Computed values

* interstitial F hopping along the Σ3 (111)[1-10] symmetric tilt grain boundary in IrAl with the CsCl structure: RPBE (remark: not checked against measurements; some host atoms leave their sites in the lowest form) energy of the defect at the boundary minus that of the same defect in bulk IrAl -3.50 eV